DFT results

Q: What does rev-vdW-DF2 give for the band of the Si-O stretch of OH bonded to Hf and Si (one mode per cell) at the reacting site after the step O-H* + Hf(NEt2)4 → O-Hf(NEt2)3* + HNEt2 on low-cristobalite SiO2(101) (single-silanol coverage: 4.9 nm⁻²) (1.6 nm² cell) (remark: not checked against measurements; the product may have lower forms)?
A: The infrared intensity I⊥ (per cell, field perpendicular to the surface plane) is 100 km/mol.

Q: What does PBEsol give for the band of the C-Si stretch of SiH3 bonded to C (mixed with the symmetric Si-C stretch of C bonded to four Si; one mode per cell) at the reacting site after the step Si2H6(g) → SiH3* + SiH3* (at the two atoms of one dimer (bare Si and bare C)) on Si(001)-(2×1) slab with the remaining surface sites passivated by hydrogen (2.4 nm² cell) (remark: not checked against measurements; the product may have lower forms)?
A: The infrared intensity I⊥ (per cell, field perpendicular to the surface plane) is 17 km/mol.

Q: What does rev-vdW-DF2 give for the band of the antisymmetric deformation of CH3 bonded to Si (6 modes per cell) at the reacting site after the step S-H* + SiMe3(NMe2) → S-SiMe3* + HNMe2 on germanium (100)-(2×1) surface with one SH group and one hydrogen atom per dimer and the groups lined up on one side of the row (1.3 nm² cell) (remark: not checked against measurements; the product may have lower forms)?
A: The infrared intensity I⊥ (per cell, field perpendicular to the surface plane) is 7.3 km/mol.

Task: estimate the r2SCAN+rVV10 result for the band of the Si-N stretch of NH2 bonded to Si (mixed with the motion of the slab's own bonds; 6 modes per cell) at the reacting site before the step N-H* + HfCl4 → N-HfCl3* + HCl on β-Si3N4(10-10) with 4.5 NH2 and 4.5 NH per nm² (1.3 nm² cell) (remark: not checked against measurements).
Answer: infrared intensity I⊥ (per cell, field perpendicular to the surface plane) 220 km/mol